Within MEAM (force field), Pt (platinum) is found to have a B0 of 289 GPa. In the lab, it shows a bulk modulus of 278.3 GPa (298 K, isothermal).

AlIn3AsSb3 (No. 160) was studied in PET-OMat-S+D3(BJ) (machine-learned potential), where its B0 equals 48 GPa.

Within MACE-MPA-0 (machine-learned potential), RhCoAl4 (P4/mmm) is found to have a B0 of 133 GPa.

In5BN6 (No. 157) was studied in GFN1-xTB (tight binding), where its B0 equals 99 GPa.

Within PBEsol, LiBF4 (lithium fluoroborate) (No. 215) is found to have a B0 of 43 GPa.

Within GFN1-xTB (tight binding), Pd (Fm-3m) is found to have a B0 of 150 GPa. In the lab, it shows a bulk modulus of 193 GPa (compressibility).

Within MACE-MPA-0 (machine-learned potential), SrZrO2Te (No. 123) is found to have a B0 of 91 GPa.

CdCrSeTe (No. 160) was studied in PET-OMat-S (machine-learned potential), where its B0 equals 41 GPa.